With PBEsol, we obtain for a two-dimensional structure of SnTaVS₆ (remark: doubtful: it includes the strain energy of another functional's geometry) an enthalpy of formation of -0.70 eV per atom.
With PBE, we obtain for FeGeO₃ (iron metagermanate) (#15) (+1.5% (001) biaxial strain) a maximum distance from Fe to its first-shell neighbors of 2.264 Å and an out-of-plane strain normal to (001) of -0.651 %.
Calculations on CdAuP₃ (#12) (-1% (010) biaxial strain) with SevenNet-0 (machine-learned potential) yield a volume of 20.3 Å³/atom.
With PBE+D3(BJ), we obtain for Mo2S3Te (Imm2) (+2.25% biaxial strain in the (010) plane, other dimensions held) (remark: doubtful: the gap is so narrow that the bands may be inverted) a me* of 0.58 m0.
With r²SCAN, we obtain for AgGaVO4 (Imma) a largest single-site spin moment (m_max) of 1.140 μ_B.
With MACE-MPA-0 (machine-learned potential), we obtain for Cu₂SeP (#166) a bulk modulus B0 of 89 GPa.
Calculations on TaV₂C₃ (#187) with SevenNet-l3i5 (machine-learned potential) yield a single-crystal elastic constant C44 of 77.46 GPa and a Voigt-Reuss-Hill Poisson ratio ν_VRH of 0.380.
With PBE, we obtain for Cu2CdMnCl6 (R3) a me* of 0.62 m0.